formula, space group, functional, remark, E_form [eV atom⁻¹]
barium cobalt vanadium oxide (Ba2CoVO6), Fm-3m, DFT (PBEsol), "doubtful: the run may have ended in a false, metastable or unconverged electronic or spin state", -2.35
scandium silver germanide (ScAgGe), P-62m, r²SCAN+SOC, -, -0.62
tantalum niobium nickel silicide (Ta3NbNi4Si4), Pm, SevenNet-l3i5 (machine-learned potential), -, -0.71
AgP2F12, P-1, rVV10, -, -2.27
Ti4Mn2Rh4Au2Al3Ga, Fmm2, DFT (PBEsol), -, -0.69
BiSF, P3m1, r²SCAN+D3(BJ), -, -1.39
Pt-Sn compound PtSn2, P21/c, HSE06 hybrid DFT, doubtful: it includes the strain energy of another functional's geometry, -0.50
Ru-Ir-Ni compound Ru5Ir2Ni3, P3m1, vdW-DF2, doubtful: it includes the strain energy of another functional's geometry, 0.18